Computed values

1. low-density a-InGaZnO₄ (ρ = 5.53 g/cm³), O atom (bonded to 1 In and 2 Ga; 2.82 Å from the defect) at interstitial H (charge +1; as a hydroxyl; nearest metals Ga at 2.3 Å, Zn at 2.6 Å, Zn at 2.7 Å, Ga at 2.9 Å and In at 3.1 Å): LAK on r²SCAN geometries (remark: such values missed their lab check; a learned potential made the glass) C_Q(¹⁷O) 3.39 MHz